{"formula": "UAc₃S₇", "sg": "Cmcm", "xc": "r²SCAN+rVV10", "enthalpy of formation [eV atom⁻¹]": -2.24}
{"formula": "CrLa₃Se₆", "sg": "Pnnm", "xc": "r²SCAN+rVV10", "enthalpy of formation [eV atom⁻¹]": -1.98}
{"formula": "AlZnPS", "sg": "R3m", "xc": "r²SCAN", "enthalpy of formation [eV atom⁻¹]": -0.87}
{"formula": "AgPd₅Fe₄", "sg": "P4/mmm", "xc": "r²SCAN", "enthalpy of formation [eV atom⁻¹]": -0.11}